Calculated properties

F-43m GaN(111)A on R3m MoS2(0001)
functional: r²SCAN+rVV10 with HSE06 band edges
valence offset (film less substrate): -2.02 eV
conduction offset (film less substrate): -0.430 eV

Fd-3m La2Zr2O7(110) on Fm-3m RbI(110)
functional: r²SCAN+rVV10
work of separation: 0.404 J/m²
shortest distance across: 2.93 Å
interface dipole: 0.242 eV

P63/mmc Tm(10-10) on P4/nmm PrSF(001)
functional: r²SCAN+rVV10
remark: this method failed a lab check: work of separation
work of separation: 1.58 J/m²

tetragonal MoO₂(001)/monoclinic ScTaO₄(010) contact
functional: r²SCAN+rVV10 with HSE06 band edges
remark: this method failed a lab check: a barrier's change between two metals on one substrate
electron barrier: 2.00 eV
hole barrier: 3.80 eV

monoclinic Ba₂ZnO₃(001) with a tetragonal LaSF(001) overlayer
functional: r²SCAN+rVV10
work of separation: 0.883 J/m²
shortest distance across: 2.19 Å
interface dipole: 2.47 eV

cubic ScF₃(100) with a cubic SrTiO₃(100) overlayer
functional: r²SCAN+rVV10
work of separation: 1.73 J/m²
shortest distance across: 2.11 Å
interface dipole: -3.85 eV

tetragonal CaHCl(001) with a rhombohedral MoS₂(0001) overlayer
functional: r²SCAN+rVV10
work of separation: 0.237 J/m²
shortest distance across: 3.43 Å
interface dipole: 0.0504 eV

R3c BiFeO3(11-20) on P42/mnm SnO2(100), fit 2
functional: r²SCAN+rVV10 with HSE06 band edges
valence offset (film less substrate): 0.869 eV
conduction offset (film less substrate): 1.40 eV

monolayer PtSeS stacked on monolayer PtSTe
functional: r²SCAN+rVV10 with HSE06 band edges
remark: this method failed a lab check: barrier for holes
hole barrier from the lower sheet into the upper: 1.40 eV

two-layer Nb₂SiTe₄ slab
functional: r²SCAN+rVV10
remark: this method failed a lab check: work of separation
work of separation: 0.320 J/m²

Au(001) on ZrO2(210) (polar orthorhombic hafnia structure)
functional: r²SCAN+rVV10 with HSE06 band edges
electron barrier: 2.63 eV
experiment: Au on ZrO2: Schottky barrier for electrons 3.5 eV (ALD film on (100) Si, internal photoemission)

rhombohedral CuAlO₂(011̄2) with a cubic GaAs(100) overlayer, lattice match 2
functional: r²SCAN+rVV10
work of separation: 0.798 J/m²
shortest distance across: 1.99 Å
interface dipole: 0.648 eV

orthorhombic Ca₃VN₃(010) on top of hexagonal MgMoN₂(0001)
functional: r²SCAN+rVV10 with HSE06 band edges
valence offset (film less substrate): -1.49 eV
conduction offset (film less substrate): -0.863 eV

cubic TiN(100)/rhombohedral KSmS₂(101̄4) contact
functional: r²SCAN+rVV10 with HSE06 band edges
remark: this method failed a lab check: a barrier's change between two metals on one substrate; 4f levels left out
electron barrier: 0.402 eV
hole barrier: 2.69 eV

tetragonal HfO₂(001) on top of tetragonal MgSiAs₂(001)
functional: r²SCAN+rVV10 with HSE06 band edges
valence offset (film less substrate): -3.51 eV
conduction offset (film less substrate): 1.03 eV

rhombohedral Sb₂Te₃(0001) on top of trigonal SrZn₂P₂(0001)
functional: r²SCAN+rVV10 with HSE06 band edges
valence offset (film less substrate): -0.296 eV
conduction offset (film less substrate): -1.53 eV